First-principles data

TASK predicts that tetragonal LiBiOSe (P4/nmm) has an electron effective mass m* of 0.28 mₑ.

r2SCAN predicts that rhombohedral Ti2Ru3Bi2 (R3m) has an electron effective mass m* of 0.79 mₑ.

r2SCAN predicts that RbNaTeI6 (P312) (remark: doubtful: two programs disagree under PBEsol) has an electron effective mass m* of 1.56 mₑ.

TASK predicts that Cs2Sn2BrCl5 (Cm) has an electron effective mass m* of 0.99 mₑ.

LDA gives ScPS2Se2 (C2) an electron effective mass m* of 0.73 mₑ.

AM05 predicts that rhombohedral Pb4CdS3Se2 (R3m) (remark: doubtful) has an electron effective mass m* of 0.15 mₑ.

MVS gives rhombohedral HgAlAsSe (R3m) an electron effective mass m* of 0.14 mₑ.

GAM predicts that orthorhombic Cs4AuBr3 (Cmmm) has an electron effective mass m* of 0.61 mₑ.

TASK predicts that rhombohedral CsRhS2 (R-3m) has an electron effective mass m* of 0.49 mₑ.

r2SCAN predicts that trigonal Sr2H2O2ClBr (P3m1) has an electron effective mass m* of 0.40 mₑ.

HLE17 gives triclinic Ag2AlAsS4 (P1) an electron effective mass m* of 0.77 mₑ.

r2SCAN predicts that monoclinic AlGaNb2O8 (Cm) (remark: doubtful) has an electron effective mass m* of 1.47 mₑ.

r2SCAN gives hexagonal BaSrPH (P63mc) an electron effective mass m* of 1.45 mₑ.

optB86b-vdW predicts that orthorhombic BeCd2O3 (Imm2) has an electron effective mass m* of 0.15 mₑ.

PBEsol gives ScIn2N3 (P-3m1) an electron effective mass m* of 0.16 mₑ.

HSE06 predicts that ZnHfS3 (R-3c) has an electron effective mass m* of 0.41 mₑ.

r2SCAN predicts that trigonal ScInPbBr6 (P312) has an electron effective mass m* of 3.26 mₑ.

LDA gives half-Heusler TiCoAs (F-43m) an electron effective mass m* of 0.98 mₑ.

r2SCAN predicts that rhombohedral BeCd3TeSe3 (R3m) has an electron effective mass m* of 0.14 mₑ.

HISS predicts that rhombohedral Cd5SeTe4 (R3m) has an electron effective mass m* of 0.13 mₑ.

SCAN gives cubic Sr2Sn (Fm-3m) an electron effective mass m* of 0.52 mₑ.

vdW-DF3-opt2 gives orthorhombic CsKAgSb (Ama2) an electron effective mass m* of 0.24 mₑ.

PBEsol gives cubic Cs2KIrBr6 (Fm-3m) an electron effective mass m* of 0.57 mₑ.

r2SCAN predicts that rhombohedral NaScTiPbO6 (R3) has an electron effective mass m* of 1.02 mₑ.

HISS gives rhombohedral Sr4As2BrI (R-3m) an electron effective mass m* of 0.41 mₑ.

HISS predicts that tetragonal FrTl2TaO4 (I-42m) has an electron effective mass m* of 0.42 mₑ.

HSE06 gives HfTiSe4 (Pmn21) an electron effective mass m* of 0.65 mₑ.

PBEsol gives tetragonal LiBiF4 (I41/amd) an electron effective mass m* of 1.02 mₑ.

PBEsol predicts that rhombohedral LiRhSe2 (R-3m) (remark: doubtful) has an electron effective mass m* of 0.31 mₑ.

MS-B86bl predicts that tetragonal Sr3In2O6 (I4/mmm) has an electron effective mass m* of 0.31 mₑ.

r2SCAN-L predicts that Ga4PAs2Sb (P-4m2) has an electron effective mass m* of 0.05 mₑ.

r2SCAN+rVV10 gives Rb2AuF5 (P4/mmm) (remark: doubtful) an electron effective mass m* of 2.00 mₑ.